Simulation summary

Formula; Symmetry; Case; Functional; Remark; Result
bond scission of adsorbed CH2NC(CH3)NC that gives CHNC(CH3)NC* and H* on ruthenium (10-15); -; -; rev-vdW-DF2; not checked against measurements; ΔE_rxn (species adsorbed separately) -0.20 eV
Ta-doped Janus 2H-WSSe monolayer, Ta on the W sublattice, free-standing; -; -; HSE; "depends on the cell's size; such values missed their lab check"; "charge-state transition level (+1/0) referenced to the VBM -0.21 eV; charge-state transition level (+1/0) under the CBM 2.45 eV; position of the +1/0 defect transition level relative to E_vac -6.03 eV"
gas-phase dissociative ionization e⁻ + Ni(OH)(Me-amd) → Ni(Me-amd) + OH⁺ + 2 e⁻; -; Me-amd: N,N'-dimethylacetamidinato; ωB97M-V//ωB97X-D3(BJ); not checked against measurements; thermodynamic threshold energy at 0 K 16.85 eV
clean Mo(110) surface; -; "triethylaluminium adsorbed on a full inhibitor layer of butanethiol (bound by BuSH → C4H9S* + ½ H2; 5.9 per nm²), less one molecule per cell,, A = 1.54 nm², P = 10 Pa"; transition-state theory on r2SCAN+rVV10; "not checked against measurements; with estimated vibrations"; log10 θ_mol,eq (fractional, non-reactive) at 250 °C -9.2
hexagonal boron nitride; -; Cl(N) defect; r2SCAN+rVV10; -; "Bader charge of the Cl atom in charge state +2 -0.77 e; Bader charge of the Cl atom in charge state +1 -0.77 e; Bader charge of the Cl atom in charge state 0 -0.73 e; Bader charge of the Cl atom in charge state -2 -0.74 e"
Zr-substituted perovskite SrTiO3 (1 Zr on Ti sites per 4 formula units); -; P1 phase, epitaxially strained in the (111) plane to match SrRuO3; r2SCAN+rVV10; "not checked against measurements; for one orientation of the dopants"; "energy of the strained cell relative to the stress-free cell 16.3 meV per formula unit; average in-plane stress (tensile positive) -3.6 GPa; in-plane biaxial strain (tensile positive) -1.09 %"
a-Al2O3 slab with 7.2 surface OH per nm²; -; "reaction [C3H4F3S]* + MoCl5 → Cl* + [C3H4F3S]MoCl4 at a full inhibitor layer of CF3C2H4SH (bound by CF3C2H4SH + OH* → C3H4SF3* + H2O; 2.7 per nm²), A = 1.11 nm², P = 10 Pa"; transition-state theory on rev-vdW-DF2//r2SCAN+rVV10; "not checked against measurements; no saddle was found; one patch of a glass that a learned potential made; the products lie above the transition state; the slab has a lower form; with estimated vibrations"; log10 of the reaction probability per surface collision at 400 °C 0.0
amorphous HfO2 with 6.7 OH per nm²; -; full inhibitor layer of hexamethyldisilazane (bound by SiMe3(NHSiMe3) + H* → SiC3H9* + SiC3H11N), 1.19 nm² cell, 2.5 molecules per nm²; r2SCAN+rVV10; "one patch of a glass that a learned potential made; this layer may not form"; "largest pinhole diameter after desorption of the least strongly bound molecule 5.0 Å; surface coverage θ from the molecules' van der Waals radii 0.76; widest opening diameter 3.6 Å; mean vertical distance from the surface to the molecules' topmost atoms 3.5 Å"
Ni_Pt defect 1.0 Å beneath the Si-terminated (011) surface of PtSi; -; lattice constants ordered b < a < c; RPBE on rescaled rev-vdW-DF2 geometries; the same calculation in rev-vdW-DF2 missed its lab check on pure metals; "substitution energy relative to bulk Pt and ferromagnetic bulk Ni 0.59 eV; E_segr from a like site at 4.0 Å depth to this site (negative if exothermic) 0.24 eV"
the gas-phase dissociative electron attachment e⁻ + WHCl4 → WHCl3⁻ + Cl; -; -; CCSD(T)//ωB97X-D3(BJ); not checked against measurements; thermodynamic threshold energy at 0 K 0.95 eV
otherwise H-terminated Ge(001)-(2×1); -; "reaction Ge2H6(g) → GeH3* + GeH3* (dissociative adsorption; GeH3 goes to the Sn atom and GeH3 to the Ge atom) at the two atoms of one dimer (bare Ge and bare Sn), cell cross-section 2.56 nm² parallel to the surface"; HSE06-D3(BJ)//r2SCAN+rVV10; "r2SCAN+rVV10 missed its lab check on barriers; a lower path may exist; other bonds change too; the product isn't quite the equation's"; activation energy of the reverse reaction 1.14 eV
TaNiAs; #62; structure optimized with r2SCAN, axes chosen so that c > a > b; r2SCAN + Boltzmann transport with a constant relaxation time; "this method missed its lab check on Hall coefficients for a constant mean free path; a component's sign depends on the scattering that is assumed"; "ordinary Hall effect (OHE) coefficient in a weak a-axis magnetic field at 295 K (negative for electrons) 12.6 ×10⁻¹⁰ m³/C; low-field Hall coefficient R0 for H ∥ b at T = 295 K 51.1 ×10⁻¹⁰ m³/C; ordinary weak-field Hall coefficient at 295 K with the field along the c axis (negative for electron-like carriers) -1.59 ×10⁻¹⁰ m³/C; direction-averaged initial slope dρ_H/dB of the ordinary Hall resistivity at 295 K (negative if electron-like) 20.7 ×10⁻¹⁰ m³/C"
unsaturated bond on a Si atom bonded to three O atoms, close to the interface of SiO2 on Si0.75Ge0.25(001) strained to match Si; -; 3.6 Å into the amorphous SiO2 from interface 2, total charge 0, reaction: Si-Cl + H2O → Si-OH + HCl; r²SCAN; "one path at one site in one model; not checked against measurements"; "ΔETS relative to a lone neutral passivated DB and H2O gas 1.00 eV; ΔE of the final state (reference: passivated site alone at q = 0 and free H2O) -0.34 eV"
aluminium nitride (AlN); -; Ca(Al) defect, M_tot = 1 μ_B at q = 0, M_tot = 0 μ_B at q = -1; DD-r2SCAN; -; "charge-state transition level (0/−1) referenced to the VBM 1.56 eV; charge-state transition level (0/−1) under the CBM 5.09 eV"
amorphous In-Ga-Zn oxide (In:Ga:Zn = 1:3:2); -; "In atom (neighbours O at 2.08, 2.09, 2.16, 2.18 and 2.45 Å; nearest metal Ga at 3.08 Å; 5.64 Å from the defect) at an O vacancy (charge +1; the missing O was bonded to 1 In, 1 Ga and 1 Zn; nearest metals In at 2.3 Å, Zn at 2.3 Å, Ga at 2.6 Å, Zn at 3.2 Å and Ga at 3.6 Å)"; HSE06 on r2SCAN geometries; "not checked against measurements; a learned potential made the glass; it may ionize in a larger cell; this method's Ga and In couplings were 30 to 70% too small in two measured radicals; the isotropic part lacks core polarization; this form is never the stable one in HSE06"; "¹¹⁵In isotropic hyperfine coupling constant 101 MHz; weakest principal hyperfine coupling to the indium-115 nucleus 101 MHz; intermediate-magnitude principal value of the ¹¹⁵In hyperfine tensor 101 MHz; A_max(¹¹⁵In) (hyperfine principal value of largest magnitude) 102 MHz"
IGZO (ZnInGaO4); #160; ordered configuration, O site with Ga_1In_3 coordination; GGA-PBEsol; -; "nearest-neighbor O–Ga distance 1.96 Å; k_stretch(O–Ga) for the nearest Ga 5.1 eV/Å²; distance between O and its 3 nearest In neighbours 2.20 Å; O–In bond-stretching stiffness for each of the 3 In atoms closest to O 4.0 eV/Å²"
pseudomorphic Ag on Au(110); -; -; RPBE; the same calculation in r2SCAN+rVV10 missed its lab check on wetting; "per-atom energy of deposited monolayer 1 relative to the unstrained bulk metal (negative if the film wets the substrate) -0.10 eV; layer 2 addition energy per atom, relative to the equilibrium bulk metal 0.03 eV; layer 3 addition energy per atom, relative to the equilibrium bulk metal -0.03 eV; change in surface energy on adding the first monolayer, relative to the bulk metal -0.13 J m-2; first-layer binding energy per atom with respect to isolated gas-phase atoms (positive if bound) 2.12 eV; ΔE_bury per atom (first ML beneath one substrate layer) -0.03 eV"
niobium disilicide (NbSi2); #180; free-standing (10-10) slab, 0.37 nm thick,, 5 atomic layers, symmetric Si termination, as-cut d12 = 0.66 Å to the subsurface Si layer, T = 300 K, I ∥ [0001]; RPBE on rescaled r2SCAN geometries; "not checked against measurements; very sensitive to the Fermi level"; "Sharvin conductance per width GSh/W at a Fermi-level offset of -0.2 eV 2.06 G₀/nm; Sharvin conductance per width GSh/W at a Fermi-level offset of -0.1 eV 1.72 G₀/nm; Sharvin conductance per width GSh/W at a Fermi-level offset of +0.1 eV 2.40 G₀/nm; Sharvin conductance per width GSh/W at a Fermi-level offset of +0.2 eV 2.94 G₀/nm"
Rh5 cluster on Ti(0001); -; most stable configuration found, no reaction with the surface; r2SCAN+rVV10; "this method missed its lab check; a larger cell may hold a lower, longer shape; the slab's magnetism may be an artefact"; "average adatom–adatom binding energy per atom of the cluster, isolated-adatom reference (positive = attractive) 0.25 eV; energy to remove one atom from the cluster as an isolated adatom 0.28 eV; energy per metal atom referenced to the bulk phase of the metal -0.77 eV; per-atom atomisation energy of the adsorbed cluster into gas-phase atoms, leaving the clean slab 6.56 eV; reaction energy for dissociation into adsorbed fragments of 3 and 2 atoms 0.28 eV"
Langmuir–Hinshelwood step RhCl(PF3)2* + H* → Rh(PF3)2* + HCl* on the (111) surface of Rh precovered with 12.7 H per nm²; -; 1.57 nm² of surface per periodic cell; rev-vdW-DF2; -; "Rh–Cl distance in the transition state, breaking bond 3.13 Å; d(Cl–H) at the transition state for the incipient bond 1.35 Å; magnitude of the imaginary frequency at the transition state in the rigid-slab approximation 24 cm-1; Q_ads^TS (Bader, net) 0.07 e; E_ZPE(TS) − E_ZPE(IS) -0.03 eV"
the gas-phase dissociative ionization e⁻ + Ag(CO) → Ag + CO⁺ + 2 e⁻; -; -; CCSD(T)//ωB97X-D3(BJ); not checked against measurements; thermodynamic threshold energy at 0 K 14.01 eV
germanium (Ge); #227; Si_Ge at the (111) intrinsic stacking fault, net charge 0 e; r2SCAN (VASP); not checked against measurements; "segregation energy at the site closest to the fault plane (negative = bound) 0.004 eV; segregation energy at the lowest-energy site near the fault (negative = bound) -0.004 eV"
fluorinated (010)-oriented beta-phase Ga2O3, fluorine areal density 11.6×10¹⁴ cm⁻²; -; ligand transfer F* + NbCl5 → Cl* + NbFCl4, which hands Cl to a top Ga atom (originally bonded to 3 F and 2 O), simulation cell with a 1.37 nm² cross-section parallel to the surface; transition-state theory on rev-vdW-DF2//r2SCAN+rVV10; "r2SCAN+rVV10 missed its lab check on barriers; a higher saddle may lie on the way; a lower path may exist; the products lie above the transition state; the surface is metastable, as it has a lower form"; "log10 of the unimolecular rate constant in s⁻¹ at 150 °C, adsorbed state to transition state 6.3; log10 of the unimolecular rate constant in s⁻¹ at 250 °C, adsorbed state to transition state 7.5; log10 of the unimolecular rate constant in s⁻¹ at 350 °C, adsorbed state to transition state 8.2"
reaction Ir(MeCp)(chd)(g) + 9/4 CH3OH(g) → Ir(s) + 6 C2H4(g) + 9/4 CO(g); -; chd: 1,3-cyclohexadiene; ωB97M(2) with measured sublimation enthalpies; the same calculation in ωB97M-V missed its lab check; ΔH_298K for the reaction 4.06 eV